Q: What does LDA on PBEsol geometries give for randomly distributed substitutional S on Ir sites in cubic iridium (Fm-3m) (concentration of 12.0 per 100 host sites) (remark: many defects may have changed form on relaxing; not fully relaxed)?
A: The density of states at the Fermi level is 0.88 states/(eV atom).

Task: estimate the r2SCAN+rVV10 with HSE06 band edges result for Bi_S in triclinic Ge4Se3S (P-1) (ordered structure, atoms exchanged with the bulk elements) (remark: not checked against measurements).
Answer: formation energy with Fermi level in mid gap 1.79 eV and most stable charge with Fermi level in mid gap -1 e

Q: What does PBEsol on rescaled r2SCAN geometries give for the pair of substitutional Ge on the Si site and off-centre substitutional O on the Ni site in orthorhombic nickel monosilicide (Pnma) (MnP prototype, 96-site cell, pair distance d = 2.95 Å vs 2.26 Å between their ideal sites, no host neighbors in common, O 3-fold coordinated by Si) (remark: not checked against measurements; may include binding to the vacancy beside O)?
A: The binding energy (positive if they attract) is 0.270 eV.

Task: estimate the HSE06 result for the Al_Si-C_i associate in silicon-I (total spin moment of 1 μB in the 0 charge state and 0 μB in the -1 charge state, with a metastable structure in the 0 charge state) (remark: such values missed their lab check).
Answer: relaxation energy (charge 0, from the geometry of charge -1) 0.10 eV, Huang Rhys factor (charge 0, from the geometry of charge -1) 3.3, effective phonon energy (charge 0, along the 0/-1 configuration coordinate) 31 meV, relaxation energy (charge -1, from the geometry of charge 0) 0.10 eV, Huang Rhys factor (charge -1, from the geometry of charge 0) 3.3 and effective phonon energy (charge -1, along the 0/-1 configuration coordinate) 32 meV

Q: What does HISS give for the Al_Ga-V_Ga associate in monoclinic IGZO (P2/m) (ordered cations, spin moment of 1 μB in the 0 charge state and 0 μB in the -1 charge state) (remark: one charge is never the lowest (negative U); from an extrapolated curve; such barriers missed their lab check, and real ones can be far lower)?
A: The classical capture barrier from the configuration-coordinate curves (hole capture at charge -1) is 0.14 eV.

Task: estimate the RPBE on r2SCAN geometries result for Ca_i in hexagonal Ta5N6 (P63/mcm) (remark: not checked against measurements).
Answer: solution energy (against bulk Ca) 0.55 eV

Task: estimate the r2SCAN+rVV10 result for a 2-atom Mg cluster on β-Si3N4(10-10) with 4.5 NH2 and 4.5 NH per nm² (not reacted with the substrate) (remark: this method missed its lab check).
Answer: energy of the heaped or upright form less the flat-lying form -0.13 eV

Q: What does harmonic transition-state theory on r2SCAN+rVV10//rev-vdW-DF2 give for the elementary step Ru(acac)3* → Ru(CH3C(O)CHC(CH2)O)(acac)2* + H* on Ru(10-15) with 10.6 B nm⁻² preadsorbed (1.69 nm² cell, acac: acetylacetonate) (remark: the same calculation in rev-vdW-DF2 missed its lab check on clean surfaces' barriers; the surface itself rearranges; the program warned about an electronic state; the search may have missed a lower arrangement of the layer; may be too fast, as any rise to the separated fragments isn't counted)?
A: The log10 of the forward rate constant in s⁻¹ (200 °C) is 9.4, the log10 of the forward rate constant in s⁻¹ (300 °C) is 10.1 and the log10 of the forward rate constant in s⁻¹ (400 °C) is 10.5.